DFT results

Formula & Space group & System & Functional & Remark & Result \\
\hline
AlAs$_5$GaIn$_3$ & Cm & neutral As vacancy (VAs) (next to 1 Al and 3 In), 30-atom supercell & PBE0 & - & computed largest gap near E$_F$ 0.202 eV; computed ε(lowest unoccupied) − ε(highest occupied) 0.188 eV; maximum local spin moment 0.094 Bohr magnetons \\
Al$_2$Pd & - & (111)-oriented film, ~14 Å thick, outermost Al replaced by Cd & DFT (PBEsol) & doubtful & density of states within about 0.2 eV of the Fermi energy 0.455 states/eV per atom \\
C$_2$SiW & P6$_3$mc & neutral W self-interstitial ($\mathrm{W_{i}}$), 32-atom cell, μ$_i$ = μ$_i$(pure element) & DFT (PBE) & - & defect formation enthalpy ΔH$_f$ 4.7 eV \\
NbO$_4$V & Imm2 & - & PET-OMat-S (machine-learned potential) & - & volume per atom 19 Å3/atom \\
ordered Cd$_{0.5}$Hg$_{0.5}$Se & P3m1 & - & hybrid DFT (HSE06) & - & computed band-gap energy 0.5 eV \\
IrCoNiSi6 & I4mm & (100) surface, 3.8 Å film & SevenNet-l3i5 (machine-learned potential) & - & E$_{surf}$ 1.4 J m⁻² \\
monoclinic CrO$_4$Pb & - & (001) face, slab thickness = 10.4 Å & AM05 & doubtful & ionization potential (IP) 7.2 eV \\
AsGa$_3$Sb$_2$ & I-4m2 & neutral As-on-Sb antisite (AsSb), 30-atom cell, μ$_i$ = μ$_i$(pure element) & DFT (PBEsol) & - & defect formation enthalpy ΔH$_f$ -0.4 eV \\